Calculations on Ir(100) slab with an Al(CH₃) adsorbate layer (1.19 nm² surface supercell) with RPBE//rev-vdW-DF2 (remark: not checked against measurements; a forced packing, past saturation) yield an adlayer formation energy per adsorbate at 10.9/nm², with bulk Al, gaseous CH₄ and gaseous H₂ as reference states of -0.76 eV, an adlayer formation energy per adsorbate at 11.8/nm², with bulk Al, gaseous CH₄ and gaseous H₂ as reference states of -0.39 eV and an adlayer formation energy per adsorbate at 13.4/nm², with bulk Al, gaseous CH₄ and gaseous H₂ as reference states of 0.35 eV.